Simulation summary

* RhAl (Pm-3m, No. 221), free-standing (110) nanofilm (thickness 1.05 nm), 5 atomic planes, ordered array of 8 Cl adatoms per nm² on the upper surface, at 300 K, current flow in the [1-10] direction: PBEsol on rescaled r²SCAN geometries (remark: not checked against measurements; the adsorbed atoms are so close that they probably repel and overlap) ballistic Landauer conductance per unit width at μ − EF = -0.2 eV 5.13 G₀/nm, ballistic Landauer conductance per unit width at μ − EF = -0.1 eV 5.01 G₀/nm, ballistic Landauer conductance per unit width at μ − EF = +0.1 eV 4.51 G₀/nm, ballistic Landauer conductance per unit width at μ − EF = +0.2 eV 4.37 G₀/nm
* Rh (Fm-3m, No. 225), free-standing (110) nanofilm (thickness 0.67 nm), 5 atomic planes, ordered array of 9.8 Cl adatoms per nm² on the upper surface, at 300 K, current flow in the [001] direction: RPBE on rescaled r²SCAN geometries (remark: not checked against measurements; functionals differ widely on its moments; the adsorbed atoms are so close that they probably repel and overlap) ballistic Landauer conductance per unit width at μ − EF = -0.2 eV 11.5 G₀/nm, ballistic Landauer conductance per unit width at μ − EF = -0.1 eV 11.7 G₀/nm, ballistic Landauer conductance per unit width at μ − EF = +0.1 eV 11.8 G₀/nm, ballistic Landauer conductance per unit width at μ − EF = +0.2 eV 11.9 G₀/nm
* Ir (Fm-3m), free-standing 1.11 nm thick (111) film, 5 atomic layers, with 7.8 O atoms/nm² adsorbed in an ordered layer on the top face, 300 K, current along [1-21]: RPBE on rescaled r²SCAN geometries (remark: not checked against measurements) conductance per unit width in the ballistic limit 21.6 G₀/nm, ballistic conductance per unit cross-sectional area 1.49 ×10¹⁵ S/m², bulk-normalized ballistic conductance per area 0.756, conductivity relative to bulk at the same constant relaxation time 0.536, ballistic conductance relative to the clean film along the same crystal direction 0.864
* RuAl (Pm-3m, No. 221), free-standing (110) nanofilm (thickness 2.95 nm), 14 atomic planes, ordered array of 7.9 F adatoms per nm² on the upper surface, at 300 K, current flow in the [001] direction: r2SCAN (remark: not checked against measurements; magnetic here, unlike the bulk, perhaps spuriously; functionals differ widely on its moments) conductance per unit width in the ballistic limit 43.8 G₀/nm, ballistic conductance per unit cross-sectional area 1.15 ×10¹⁵ S/m², bulk-normalized ballistic conductance per area 0.907, conductivity relative to bulk at the same constant relaxation time 0.767, majority-spin ballistic conductance fraction G_maj/(G_maj + G_min) 50 %, ballistic conductance relative to the clean film along the same crystal direction 0.974
* WSi2 (I4/mmm, No. 139), free-standing (101) nanofilm (thickness 2.97 nm), slab of 30 atomic planes cleaved to leave Si 0.99 Å above the underlying W plane on each face, conduction along [010] at 300 K: PBEsol + non-self-consistent spin-orbit coupling on rescaled r²SCAN geometries (remark: not checked against measurements) ballistic Landauer conductance per unit width at μ − EF = -0.2 eV 14.5 G₀/nm, ballistic Landauer conductance per unit width at μ − EF = -0.1 eV 12.3 G₀/nm, ballistic Landauer conductance per unit width at μ − EF = +0.1 eV 8.76 G₀/nm, ballistic Landauer conductance per unit width at μ − EF = +0.2 eV 7.60 G₀/nm
* Au (Fm-3m), free-standing 1.19 nm thick (111) film, 5 atomic layers, 300 K, current along [10-1]: PBEsol + non-self-consistent spin-orbit coupling on rescaled r²SCAN geometries (remark: not checked against measurements) ballistic Landauer conductance per unit width at μ − EF = -0.2 eV 14.0 G₀/nm, ballistic Landauer conductance per unit width at μ − EF = -0.1 eV 14.1 G₀/nm, ballistic Landauer conductance per unit width at μ − EF = +0.1 eV 14.6 G₀/nm, ballistic Landauer conductance per unit width at μ − EF = +0.2 eV 14.7 G₀/nm
* Cu (Fm-3m, No. 225), free-standing (100) nanofilm (thickness 1.07 nm), 6 atomic planes, ordered array of 7.8 H adatoms per nm² on the upper surface, at 300 K, current flow in the [011] direction: r2SCAN (remark: not checked against measurements) ballistic Landauer conductance per unit width at μ − EF = -0.2 eV 9.25 G₀/nm, ballistic Landauer conductance per unit width at μ − EF = -0.1 eV 9.70 G₀/nm, ballistic Landauer conductance per unit width at μ − EF = +0.1 eV 11.2 G₀/nm, ballistic Landauer conductance per unit width at μ − EF = +0.2 eV 10.9 G₀/nm
* NiSi (Pnma, No. 62), free-standing (001) nanofilm (thickness 0.84 nm), slab of 12 atomic planes cleaved to leave Si 0.59 Å above the underlying Ni plane on each face, conduction along [100] at 300 K: PBEsol on rescaled r²SCAN geometries (remark: not checked against measurements; a slightly lower magnetic state may exist) conductance per unit width in the ballistic limit 5.44 G₀/nm, ballistic conductance per unit cross-sectional area 0.505 ×10¹⁵ S/m², bulk-normalized ballistic conductance per area 0.773, conductivity relative to bulk at the same constant relaxation time 0.424
* W (Im-3m, No. 229), free-standing (110) nanofilm (thickness 1.12 nm), 5 ML, T = 300 K, I ∥ [1-1-1]: PBEsol + non-self-consistent spin-orbit coupling on rescaled r²SCAN geometries (remark: not checked against measurements) ballistic Landauer conductance per unit width at μ − EF = -0.2 eV 14.9 G₀/nm, ballistic Landauer conductance per unit width at μ − EF = -0.1 eV 15.2 G₀/nm, ballistic Landauer conductance per unit width at μ − EF = +0.1 eV 17.4 G₀/nm, ballistic Landauer conductance per unit width at μ − EF = +0.2 eV 18.1 G₀/nm
* NiSi2 (Fm-3m, No. 225), free-standing (110) nanofilm (thickness 1.14 nm), 6 ML, T = 300 K, I ∥ [1-10]: r2SCAN (remark: not checked against measurements) ballistic Landauer conductance per unit width at μ − EF = -0.2 eV 5.31 G₀/nm, ballistic Landauer conductance per unit width at μ − EF = -0.1 eV 5.21 G₀/nm, ballistic Landauer conductance per unit width at μ − EF = +0.1 eV 4.94 G₀/nm, ballistic Landauer conductance per unit width at μ − EF = +0.2 eV 5.98 G₀/nm
* Al3Sc (Pm-3m, No. 221), free-standing (111) nanofilm (thickness 3.07 nm), 13 ML, T = 300 K, I ∥ [10-1]: PBEsol on rescaled r²SCAN geometries (remark: not checked against measurements) conductance per unit width in the ballistic limit 15.0 G₀/nm, ballistic conductance per unit cross-sectional area 0.381 ×10¹⁵ S/m², bulk-normalized ballistic conductance per area 0.662, conductivity relative to bulk at the same constant relaxation time 0.459
* TiSi2 (Fddd, No. 70), free-standing (111) nanofilm (thickness 1.24 nm), [10-1] transport at 300 K, thickness of 20 atomic layers, both outermost layers Si, each 0.28 Å from the subsurface Si layer as cut, lattice parameters ordered a < b < c: r2SCAN (remark: not checked against measurements; partly reconstructed from the ideal cut) conductance per unit width in the ballistic limit 6.14 G₀/nm, ballistic conductance per unit cross-sectional area 0.384 ×10¹⁵ S/m², bulk-normalized ballistic conductance per area 0.658, conductivity relative to bulk at the same constant relaxation time 0.340
* MoSi2 (I4/mmm, No. 139), free-standing (110) nanofilm (thickness 0.45 nm), 2 ML, T = 300 K, I ∥ [1-1-1]: PBEsol + non-self-consistent spin-orbit coupling on rescaled r²SCAN geometries (remark: not checked against measurements) ballistic Landauer conductance per unit width at μ − EF = -0.2 eV 6.26 G₀/nm, ballistic Landauer conductance per unit width at μ − EF = -0.1 eV 5.31 G₀/nm, ballistic Landauer conductance per unit width at μ − EF = +0.1 eV 3.75 G₀/nm, ballistic Landauer conductance per unit width at μ − EF = +0.2 eV 4.07 G₀/nm
* CuAl2 (I4/mcm, No. 140), free-standing (110) nanofilm (thickness 2.26 nm), 21 atomic planes thick, aluminum outermost on each side, initially 1.35 Å from the aluminum plane beneath, conduction along [1-1-1] at 300 K: PBEsol on rescaled r²SCAN geometries (remark: not checked against measurements) ballistic Landauer conductance per unit width at μ − EF = -0.2 eV 22.5 G₀/nm, ballistic Landauer conductance per unit width at μ − EF = -0.1 eV 22.8 G₀/nm, ballistic Landauer conductance per unit width at μ − EF = +0.1 eV 22.7 G₀/nm, ballistic Landauer conductance per unit width at μ − EF = +0.2 eV 21.7 G₀/nm
* PtAl (P2_13, No. 198), free-standing (111) nanofilm (thickness 1.69 nm), Pt-terminated upper face with the next Al layer 0.87 Å below the cut, dissimilar lower face, 24 atomic layers, I ∥ [10-1] at 300 K: r2SCAN (remark: not checked against measurements) conductance per unit width in the ballistic limit 4.17 G₀/nm, ballistic conductance per unit cross-sectional area 0.191 ×10¹⁵ S/m², bulk-normalized ballistic conductance per area 0.977, conductivity relative to bulk at the same constant relaxation time 0.505
* NiAl (Pm-3m), free-standing 1.07 nm thick (111) film, 13 atomic layers, both faces Al-terminated, with 7.1 N atoms/nm² adsorbed in an ordered layer on the top face, 300 K, current along [1-21]: PBEsol on rescaled r²SCAN geometries (remark: not checked against measurements) ballistic Landauer conductance per unit width at μ − EF = -0.2 eV 9.43 G₀/nm, ballistic Landauer conductance per unit width at μ − EF = -0.1 eV 9.58 G₀/nm, ballistic Landauer conductance per unit width at μ − EF = +0.1 eV 8.18 G₀/nm, ballistic Landauer conductance per unit width at μ − EF = +0.2 eV 7.58 G₀/nm
* Mo (Im-3m), free-standing 0.63 nm thick (100) film, 4 atomic layers, with 10.1 Cl atoms/nm² adsorbed in an ordered layer on the top face, 300 K, current along [011]: PBEsol on rescaled r²SCAN geometries (remark: not checked against measurements; the adsorbed atoms are so close that they probably repel and overlap) ballistic Landauer conductance per unit width at μ − EF = -0.2 eV 7.87 G₀/nm, ballistic Landauer conductance per unit width at μ − EF = -0.1 eV 6.50 G₀/nm, ballistic Landauer conductance per unit width at μ − EF = +0.1 eV 7.05 G₀/nm, ballistic Landauer conductance per unit width at μ − EF = +0.2 eV 7.71 G₀/nm
* Ta (Im-3m, No. 229), free-standing (110) nanofilm (thickness 2.34 nm), 10 ML, T = 300 K, I ∥ [1-1-1]: RPBE on rescaled r²SCAN geometries (remark: not checked against measurements) ballistic Landauer conductance per unit width at μ − EF = -0.2 eV 45.4 G₀/nm, ballistic Landauer conductance per unit width at μ − EF = -0.1 eV 43.8 G₀/nm, ballistic Landauer conductance per unit width at μ − EF = +0.1 eV 39.2 G₀/nm, ballistic Landauer conductance per unit width at μ − EF = +0.2 eV 36.8 G₀/nm
* MoP (P-6m2, No. 187), free-standing (10-10) nanofilm (thickness 1.12 nm), 8-atomic-layer slab with inequivalent surfaces, ordered F overlayer adsorbed on the P-terminated top at a coverage of 9.7 atoms nm⁻², current in the [0001] direction at 300 K: r2SCAN (remark: not checked against measurements) ballistic Landauer conductance per unit width at μ − EF = -0.2 eV 9.70 G₀/nm, ballistic Landauer conductance per unit width at μ − EF = -0.1 eV 7.42 G₀/nm, ballistic Landauer conductance per unit width at μ − EF = +0.1 eV 7.60 G₀/nm, ballistic Landauer conductance per unit width at μ − EF = +0.2 eV 7.81 G₀/nm
* Ru (P6_3/mmc, No. 194), free-standing (0001) nanofilm (thickness 0.43 nm), 2 ML, T = 300 K, I ∥ [1-100]: RPBE on rescaled r²SCAN geometries (remark: not checked against measurements) conductance per unit width in the ballistic limit 8.72 G₀/nm, ballistic conductance per unit cross-sectional area 1.57 ×10¹⁵ S/m², bulk-normalized ballistic conductance per area 1.13, conductivity relative to bulk at the same constant relaxation time 0.798
* Al (Fm-3m, No. 225), free-standing (111) nanofilm (thickness 0.69 nm), 3 atomic planes, ordered array of 7.3 Cl adatoms per nm² on the upper surface, at 300 K, current flow in the [10-1] direction: r2SCAN (remark: not checked against measurements; partly reconstructed from the ideal cut; the adsorbed atoms are so close that they probably repel and overlap) conductance per unit width in the ballistic limit 13.3 G₀/nm, ballistic conductance per unit cross-sectional area 1.49 ×10¹⁵ S/m², bulk-normalized ballistic conductance per area 1.09, conductivity relative to bulk at the same constant relaxation time 0.941, ballistic conductance relative to the clean film along the same crystal direction 1.25
* CoSi2 (Fm-3m), free-standing 0.31 nm thick (111) film, 3 atomic layers, both faces Si-terminated and cut 0.77 Å above the next Co layer, 300 K, current along [1-21]: r2SCAN (remark: not checked against measurements) ballistic Landauer conductance per unit width at μ − EF = -0.2 eV 4.98 G₀/nm, ballistic Landauer conductance per unit width at μ − EF = -0.1 eV 4.66 G₀/nm, ballistic Landauer conductance per unit width at μ − EF = +0.1 eV 4.09 G₀/nm, ballistic Landauer conductance per unit width at μ − EF = +0.2 eV 3.85 G₀/nm
* RuSi (Pm-3m), free-standing 1.24 nm thick (110) film, 6 atomic layers, 300 K, current along [1-10]: PBEsol + non-self-consistent spin-orbit coupling on rescaled r²SCAN geometries (remark: not checked against measurements) ballistic Landauer conductance per unit width at μ − EF = -0.2 eV 8.75 G₀/nm, ballistic Landauer conductance per unit width at μ − EF = -0.1 eV 7.94 G₀/nm, ballistic Landauer conductance per unit width at μ − EF = +0.1 eV 6.48 G₀/nm, ballistic Landauer conductance per unit width at μ − EF = +0.2 eV 5.89 G₀/nm
* Mo3Al (Pm-3n, No. 223), free-standing (100) nanofilm (thickness 0.43 nm), 3-atomic-layer slab, Al/Mo termination on both surfaces, T = 300 K, transport along the higher-conductivity in-plane <100> direction: PBEsol on rescaled r²SCAN geometries (remark: not checked against measurements; functionals differ widely on its moments) ballistic Landauer conductance per unit width at μ − EF = -0.2 eV 5.97 G₀/nm, ballistic Landauer conductance per unit width at μ − EF = -0.1 eV 4.69 G₀/nm, ballistic Landauer conductance per unit width at μ − EF = +0.1 eV 5.00 G₀/nm, ballistic Landauer conductance per unit width at μ − EF = +0.2 eV 4.23 G₀/nm